SnGaGe2 in I-42d / DFT-r2SCAN / permittivity at 633 nm (ε1) 3.4 / permittivity at 633 nm (ε2) 6.7
SrCu5Ga7 in Imm2 / DFT-r2SCAN / permittivity at 633 nm (ε1) -16 / permittivity at 633 nm (ε2) 33